{"formula": "amorphous HfO2 on amorphous InGaZn4O7", "case": "O vacancy (charge +2; 2.7 Å into the amorphous InGaZn4O7 from the interface; nearest its centre are Zn at 2.0 Å, Zn at 2.1 Å and O at 2.4 Å) in a stack", "xc": "PBEsol on HSE06 geometries", "remark": "atoms' shifts narrowly missed their lab check; one small model of the interface; includes a wider rearrangement of the stack", "initial-state Zn 2p XPS shift produced by the defect at a single atomic site 2.0 Å from its center [eV]": 0.61, "initial-state Zn 2p XPS shift produced by the defect at a single atomic site 2.1 Å from its center [eV]": 0.38, "initial-state O 1s BE shift due to the defect for the atom with the lower of 2 distinct values 2.4 Å from its center [eV]": 0.26, "defect-induced ΔE_B(O 1s) (initial state, one atom 2.4 Å from the defect center, higher of 2 distinct values there) [eV]": 0.54, "initial-state O 1s XPS shift produced by the defect at a single atomic site 2.6 Å from its center [eV]": 0.42, "initial-state O 1s XPS shift produced by the defect at a single atomic site 2.7 Å from its center [eV]": 0.24}